compound, case, method, remark, peak recoil kinetic energy of any single Al atom in the slab [eV], peak recoil kinetic energy of any single O atom in the slab [eV]
amorphous Al2O3 (bare surface), "one impact of a neutral 25 eV Ar atom, incident along the normal, aimed at a point 0.1 Å from the highest atom, which is O, on a line that passes 0.10 Å from O at the top and 1.49 Å from Al 0.5 Å below the top, slab at 0 K", r2SCAN molecular dynamics, "the total energy wasn't well conserved; one trajectory, not a mean; a learned potential made the glass", 3.28, 13.08